gaseous Ti(SH)3, name: tris(sulfanyl)titanium | binary-encounter-Bethe (BEB) theory on Hartree-Fock orbitals with an ωB97M-V threshold (remark: not checked against measurements; its ionization threshold is unsure; Hartree-Fock's electronic state may differ from DFT's) | peak total electron-impact ionization cross section: 15.5 Å² | electron energy at the peak of the ionization cross section: 62 eV
gaseous AlCl3(C2H4), name: trichloro(ethylene)aluminium | binary-encounter-Bethe (BEB) theory on Hartree-Fock orbitals with an ωB97M-V threshold (remark: not checked against measurements) | peak total electron-impact ionization cross section: 16.3 Å² | electron energy at the peak of the ionization cross section: 71 eV
gaseous ZrMeF, name: fluoro(methyl)zirconium | binary-encounter-Bethe (BEB) theory on Hartree-Fock orbitals with an ωB97M-V threshold (remark: not checked against measurements; Hartree-Fock's electronic state may differ from DFT's; a ground state's spin is unsure) | peak total electron-impact ionization cross section: 9.07 Å² | electron energy at the peak of the ionization cross section: 72 eV
gaseous SiH(vinyl), name: hydrido(vinyl)silicon | binary-encounter-Bethe (BEB) theory on Hartree-Fock orbitals with an ωB97M-V threshold (remark: not checked against measurements) | peak total electron-impact ionization cross section: 9.10 Å² | electron energy at the peak of the ionization cross section: 62 eV
gaseous CHCl2I, name: dichloroiodomethane | binary-encounter-Bethe (BEB) theory on Hartree-Fock orbitals with an ωB97M-V threshold (remark: not checked against measurements) | peak total electron-impact ionization cross section: 13.1 Å² | electron energy at the peak of the ionization cross section: 66 eV
gaseous VO(OMe)2, name: dimethoxooxovanadium | binary-encounter-Bethe (BEB) theory on Hartree-Fock orbitals with an ωB97M-V threshold (remark: not checked against measurements; its ionization threshold is unsure; Hartree-Fock's electronic state may differ from DFT's) | peak total electron-impact ionization cross section: 13.0 Å² | electron energy at the peak of the ionization cross section: 90 eV
gaseous Hf(NEtMe)2, name: bis(ethylmethylamido)hafnium | binary-encounter-Bethe (BEB) theory on Hartree-Fock orbitals with an ωB97M-V threshold (remark: not checked against measurements; Hartree-Fock's electronic state may differ from DFT's) | peak total electron-impact ionization cross section: 26.2 Å² | electron energy at the peak of the ionization cross section: 70 eV
gaseous RuCp(allyl), name: (allyl)(cyclopentadienyl)ruthenium | binary-encounter-Bethe (BEB) theory on Hartree-Fock orbitals with an ωB97M-V threshold (remark: not checked against measurements; Hartree-Fock's electronic state may differ from DFT's) | peak total electron-impact ionization cross section: 24.2 Å² | electron energy at the peak of the ionization cross section: 74 eV
gaseous PCl2, name: phosphorus dichloride | binary-encounter-Bethe (BEB) theory on Hartree-Fock orbitals with an ωB97M-V threshold (remark: not checked against measurements) | peak total electron-impact ionization cross section: 9.44 Å² | electron energy at the peak of the ionization cross section: 67 eV
gaseous Co(CO)3(NO), name: tricarbonyl(nitrosyl)cobalt | binary-encounter-Bethe (BEB) theory on Hartree-Fock orbitals with an ωB97M-V threshold (remark: not checked against measurements; its ionization threshold is unsure; Hartree-Fock's electronic state may differ from DFT's; spin-contaminated) | peak total electron-impact ionization cross section: 12.3 Å² | electron energy at the peak of the ionization cross section: 108 eV
gaseous Cu(acac)2, name: bis(acetylacetonato)copper | binary-encounter-Bethe (BEB) theory on Hartree-Fock orbitals with an ωB97M-V threshold (remark: not checked against measurements; Hartree-Fock's electronic state may differ from DFT's) | peak total electron-impact ionization cross section: 29.4 Å² | electron energy at the peak of the ionization cross section: 86 eV
gaseous TaHCl, name: chlorohydridotantalum | binary-encounter-Bethe (BEB) theory on Hartree-Fock orbitals with an ωB97M-V threshold (remark: not checked against measurements; Hartree-Fock's electronic state may differ from DFT's; a ground state's spin is unsure) | peak total electron-impact ionization cross section: 9.16 Å² | electron energy at the peak of the ionization cross section: 62 eV
gaseous TaCl5(SMe2), name: pentachloro(dimethyl sulfide)tantalum | binary-encounter-Bethe (BEB) theory on Hartree-Fock orbitals with an ωB97M-V threshold (remark: not checked against measurements; Hartree-Fock's electronic state may differ from DFT's) | peak total electron-impact ionization cross section: 27.4 Å² | electron energy at the peak of the ionization cross section: 72 eV
gaseous GeMe3(tBu), name: (tert-butyl)trimethylgermane | binary-encounter-Bethe (BEB) theory on Hartree-Fock orbitals with an ωB97M-V threshold (remark: not checked against measurements) | peak total electron-impact ionization cross section: 22.9 Å² | electron energy at the peak of the ionization cross section: 72 eV
gaseous Zr(OMe)4(CO), name: carbonyltetramethoxozirconium | binary-encounter-Bethe (BEB) theory on Hartree-Fock orbitals with an ωB97M-V threshold (remark: not checked against measurements; Hartree-Fock's electronic state may differ from DFT's) | peak total electron-impact ionization cross section: 24.2 Å² | electron energy at the peak of the ionization cross section: 86 eV
gaseous TeH(vinyl), name: hydrido(vinyl)tellurium | binary-encounter-Bethe (BEB) theory on Hartree-Fock orbitals with an ωB97M-V threshold (remark: not checked against measurements) | peak total electron-impact ionization cross section: 10.5 Å² | electron energy at the peak of the ionization cross section: 60 eV
gaseous InH(OH)2, name: hydridodihydroxoindium | binary-encounter-Bethe (BEB) theory on Hartree-Fock orbitals with an ωB97M-V threshold (remark: not checked against measurements) | peak total electron-impact ionization cross section: 7.78 Å² | electron energy at the peak of the ionization cross section: 92 eV
gaseous CoS2, name: cobalt disulfide | binary-encounter-Bethe (BEB) theory on Hartree-Fock orbitals with an ωB97M-V threshold (remark: not checked against measurements; Hartree-Fock's electronic state may differ from DFT's; a ground state's spin is unsure) | peak total electron-impact ionization cross section: 10.3 Å² | electron energy at the peak of the ionization cross section: 63 eV
gaseous InBrI, name: bromoiodoindium | binary-encounter-Bethe (BEB) theory on Hartree-Fock orbitals with an ωB97M-V threshold (remark: not checked against measurements) | peak total electron-impact ionization cross section: 13.1 Å² | electron energy at the peak of the ionization cross section: 60 eV
gaseous BH2Ph, name: phenylborane | binary-encounter-Bethe (BEB) theory on Hartree-Fock orbitals with an ωB97M-V threshold (remark: not checked against measurements) | peak total electron-impact ionization cross section: 14.8 Å² | electron energy at the peak of the ionization cross section: 73 eV
gaseous TeH, name: tellurium monohydride | binary-encounter-Bethe (BEB) theory on Hartree-Fock orbitals with an ωB97M-V threshold (remark: not checked against measurements) | peak total electron-impact ionization cross section: 5.90 Å² | electron energy at the peak of the ionization cross section: 50 eV
gaseous SiCl2I2, name: dichlorodiiodosilane | binary-encounter-Bethe (BEB) theory on Hartree-Fock orbitals with an ωB97M-V threshold (remark: not checked against measurements) | peak total electron-impact ionization cross section: 18.2 Å² | electron energy at the peak of the ionization cross section: 62 eV
gaseous AlBr3(CO), name: tribromo(carbonyl)aluminium | binary-encounter-Bethe (BEB) theory on Hartree-Fock orbitals with an ωB97M-V threshold (remark: not checked against measurements) | peak total electron-impact ionization cross section: 16.3 Å² | electron energy at the peak of the ionization cross section: 66 eV
gaseous NiF(dmamp), name: (1-dimethylamino-2-methyl-2-propoxo)fluoronickel | binary-encounter-Bethe (BEB) theory on Hartree-Fock orbitals with an ωB97M-V threshold (remark: not checked against measurements; its ionization threshold is unsure; Hartree-Fock's electronic state may differ from DFT's) | peak total electron-impact ionization cross section: 21.1 Å² | electron energy at the peak of the ionization cross section: 91 eV
gaseous MoCl2(CO), name: carbonyldichloromolybdenum | binary-encounter-Bethe (BEB) theory on Hartree-Fock orbitals with an ωB97M-V threshold (remark: not checked against measurements; Hartree-Fock's electronic state may differ from DFT's; a ground state's spin is unsure) | peak total electron-impact ionization cross section: 13.2 Å² | electron energy at the peak of the ionization cross section: 75 eV
gaseous SeCl(NEtMe), name: chloro(ethylmethylamido)selenium | binary-encounter-Bethe (BEB) theory on Hartree-Fock orbitals with an ωB97M-V threshold (remark: not checked against measurements) | peak total electron-impact ionization cross section: 17.1 Å² | electron energy at the peak of the ionization cross section: 72 eV
gaseous ZrCl2Br, name: bromodichlorozirconium | binary-encounter-Bethe (BEB) theory on Hartree-Fock orbitals with an ωB97M-V threshold (remark: not checked against measurements; Hartree-Fock's electronic state may differ from DFT's) | peak total electron-impact ionization cross section: 13.9 Å² | electron energy at the peak of the ionization cross section: 68 eV
gaseous NbH2, name: niobium dihydride | binary-encounter-Bethe (BEB) theory on Hartree-Fock orbitals with an ωB97M-V threshold (remark: not checked against measurements; its ionization threshold is unsure; Hartree-Fock's electronic state may differ from DFT's) | peak total electron-impact ionization cross section: 7.01 Å² | electron energy at the peak of the ionization cross section: 57 eV
gaseous SnF(OH)3, name: fluorotrihydroxotin | binary-encounter-Bethe (BEB) theory on Hartree-Fock orbitals with an ωB97M-V threshold (remark: not checked against measurements) | peak total electron-impact ionization cross section: 8.78 Å² | electron energy at the peak of the ionization cross section: 98 eV
gaseous CuH(hfac), name: (hexafluoroacetylacetonato)hydridocopper | binary-encounter-Bethe (BEB) theory on Hartree-Fock orbitals with an ωB97M-V threshold (remark: not checked against measurements; Hartree-Fock's electronic state may differ from DFT's) | peak total electron-impact ionization cross section: 17.3 Å² | electron energy at the peak of the ionization cross section: 114 eV
gaseous MgI(NH2), name: amidoiodomagnesium | binary-encounter-Bethe (BEB) theory on Hartree-Fock orbitals with an ωB97M-V threshold (remark: not checked against measurements) | peak total electron-impact ionization cross section: 10.9 Å² | electron energy at the peak of the ionization cross section: 57 eV
gaseous AlMe2(iPr), name: isopropyldimethylaluminium | binary-encounter-Bethe (BEB) theory on Hartree-Fock orbitals with an ωB97M-V threshold (remark: not checked against measurements) | peak total electron-impact ionization cross section: 17.5 Å² | electron energy at the peak of the ionization cross section: 70 eV